First-principles data

| formula | symmetry | case | theory | result |
|---|---|---|---|---|
| Sm3TaO7 | Ama2, no. 40 | - | r2SCAN, for one domain at 0 K | absolute value of the piezoelectric charge constant d_33 along the c axis 38.6 pC/N |
| K3CuAg2As2 | C2/m, no. 12 | gap: HSE06, wavelength: 589, thickness: 500 | an independent-particle absorption spectrum (r2SCAN, shifted to HSE06's gap) | calculated absorption onset offset E_onset − E_g 0.10 eV; n at 589 nm 3.42; refractive-index anisotropy at 589 nm 0.540 |
| TlBa2NbO6 | Fm-3m, no. 225 | - | DFT (r2SCAN) | magnetic moment per atom 0.00 μB/atom |
| ScIn2GaCl6 | Fm-3m | - | r2SCAN+rVV10 | averaged effective mass of the heavier carrier type (electron or hole) 0.69 m_0; average effective mass m* of the heavier charge carrier relative to that of the lighter one 1.08 |